Hf3Sb2 (space group No. 166) by r2SCAN -> lowest Γ-point phonon frequency excluding acoustic modes (imaginary reported as negative) 38.22 cm^-1
Al2GaIn3As6 (space group No. 115) by PET-OMAD-S+D3(BJ) (machine-learned potential) -> lowest Γ-point phonon frequency excluding acoustic modes (imaginary reported as negative) 39.29 cm^-1, average lattice thermal conductivity at 300 K 12.49 W/(m K), κL (⊥ c, 300 K) 13.99 W/(m K), κph ∥ c at 300 K 9.482 W/(m K), direction-averaged lattice contribution to the thermal conductivity at 300 K with every element isotopically pure 12.52 W/(m K)
In5As2Sb3 (space group Imm2), -4.5% biaxial strain in the (001) plane, other dimensions held by r2SCAN -> lowest Γ-point phonon frequency excluding acoustic modes (imaginary reported as negative) 23.61 cm^-1
Cd3ZnS3Te (space group Pm), +1% biaxial strain in the (010) plane by r2SCAN -> lowest Γ-point phonon frequency excluding acoustic modes (imaginary reported as negative) 43.01 cm^-1
KRbLaYTe4 (space group P2/m), +1.6% biaxial strain in the (001) plane, other dimensions held by HSE06 -> lowest Γ-point phonon frequency excluding acoustic modes (imaginary reported as negative) 47.60 cm^-1
Al4GeO8 (space group No. 12), +2% uniaxial strain along [100] by r2SCAN -> lowest Γ-point phonon frequency excluding acoustic modes (imaginary reported as negative) 173.1 cm^-1, average ε∞ 3.021, long-wavelength index of refraction (isotropic average) 1.738
stibnite Sb2S3 (space group Pnma), +1.5% biaxial strain in the (001) plane by PET-OMat-S+D3(BJ) (machine-learned potential) -> lowest Γ-point phonon frequency excluding acoustic modes (imaginary reported as negative) 22.35 cm^-1
Sn2Pd3S2 (space group No. 166) by PBEsol -> lowest Γ-point phonon frequency excluding acoustic modes (imaginary reported as negative) 35.59 cm^-1, phonon-limited basal-plane resistivity at 300 K 98.47 μΩ·cm, phonon contribution to the c-axis resistivity at 300 K 104.4 μΩ·cm, electron-phonon coupling constant λ 0.786, conduction-electron mean free path at 300 K 4.952 nm
θ-Al2O3, +1% biaxial strain in the (001) plane by r2SCAN -> lowest Γ-point phonon frequency excluding acoustic modes (imaginary reported as negative) 197.6 cm^-1, average ε∞ 2.978, long-wavelength index of refraction (isotropic average) 1.726; vs measured: unstrained Al2O3 (corundum, R-3c): refractive index 1.76 (average value); unstrained Al2O3 (phase not stated): electronic permittivity 3.1 (square of refractive index)
NiMgSi (space group No. 129) by r2SCAN -> lowest Γ-point phonon frequency excluding acoustic modes (imaginary reported as negative) 168.2 cm^-1
CdZn3SeTe3 (space group R3m) by BEEF-vdW -> lowest Γ-point phonon frequency excluding acoustic modes (imaginary reported as negative) -31.11 cm^-1
GaNaAs (space group No. 12), at 6 GPa by PBEsol -> lowest Γ-point phonon frequency excluding acoustic modes (imaginary reported as negative) 77.91 cm^-1
AgTiHf (space group No. 129) by r2SCAN -> lowest Γ-point phonon frequency excluding acoustic modes (imaginary reported as negative) 70.43 cm^-1
AlGaLu3N5 (space group No. 107) by r2SCAN -> lowest Γ-point phonon frequency excluding acoustic modes (imaginary reported as negative) -245.5 cm^-1
Ba5Ta4O15 (space group P-3m1), +1.6% uniaxial strain along [1-100] by HSE06 -> lowest Γ-point phonon frequency excluding acoustic modes (imaginary reported as negative) 53.12 cm^-1
InSbGeTe4 (space group No. 160) by r2SCAN+rVV10 -> lowest Γ-point phonon frequency excluding acoustic modes (imaginary reported as negative) 16.86 cm^-1
Ag5MgSr (space group No. 119) by PBEsol -> lowest Γ-point phonon frequency excluding acoustic modes (imaginary reported as negative) 66.69 cm^-1
Si5Sn (space group I-4m2) by PBEsol -> lowest Γ-point phonon frequency excluding acoustic modes (imaginary reported as negative) 80.92 cm^-1
Li2KCs3P2 (space group No. 6), +2.25% shear strain between [001] and [010] by r2SCAN -> lowest Γ-point phonon frequency excluding acoustic modes (imaginary reported as negative) 38.04 cm^-1, average ε∞ 5.470, long-wavelength index of refraction (isotropic average) 2.339
Cu3AsO2Se2 (space group No. 5) by r2SCAN -> lowest Γ-point phonon frequency excluding acoustic modes (imaginary reported as negative) 59.70 cm^-1
Ga2FeSi (space group No. 194), -3.6% biaxial strain in the (0001) plane by HISS -> lowest Γ-point phonon frequency excluding acoustic modes (imaginary reported as negative) 120.3 cm^-1
In2Rh (space group No. 123) by BEEF-vdW -> lowest Γ-point phonon frequency excluding acoustic modes (imaginary reported as negative) 73.96 cm^-1
SnPd3 (space group No. 59) by r2SCAN -> lowest Γ-point phonon frequency excluding acoustic modes (imaginary reported as negative) 63.55 cm^-1
MoNb7 (space group No. 123) by HSE06 -> lowest Γ-point phonon frequency excluding acoustic modes (imaginary reported as negative) 96.20 cm^-1
RhNaF6 (space group No. 148) by PBEsol -> lowest Γ-point phonon frequency excluding acoustic modes (imaginary reported as negative) 60.66 cm^-1
Al3RhS6 (space group No. 148) by PET-OMat-S (machine-learned potential) -> lowest Γ-point phonon frequency excluding acoustic modes (imaginary reported as negative) 142.1 cm^-1
BiLaRb2S4 (space group No. 10), at 4 GPa by PET-OMat-S (machine-learned potential) -> lowest Γ-point phonon frequency excluding acoustic modes (imaginary reported as negative) 49.37 cm^-1
WScLu5O12 (space group No. 1) by PET-OMAD-S (machine-learned potential) -> lowest Γ-point phonon frequency excluding acoustic modes (imaginary reported as negative) 68.11 cm^-1
AuTa (space group No. 67), at 10 GPa by r2SCAN -> lowest Γ-point phonon frequency excluding acoustic modes (imaginary reported as negative) 49.65 cm^-1
Ca3BPO3 (space group No. 194) by PET-MAD-S 1.6 (machine-learned potential) -> lowest Γ-point phonon frequency excluding acoustic modes (imaginary reported as negative) 87.82 cm^-1, average lattice thermal conductivity at 300 K 3.212 W/(m K), κL (⊥ c, 300 K) 3.171 W/(m K), κph ∥ c at 300 K 3.296 W/(m K), direction-averaged lattice contribution to the thermal conductivity at 300 K with every element isotopically pure 3.247 W/(m K)
GaInPSb (space group No. 156), +6.75% shear strain between [0001] and [1-100] by LDA -> lowest Γ-point phonon frequency excluding acoustic modes (imaginary reported as negative) 42.57 cm^-1
SnPb2F8 (space group No. 12) by r2SCAN -> lowest Γ-point phonon frequency excluding acoustic modes (imaginary reported as negative) 59.15 cm^-1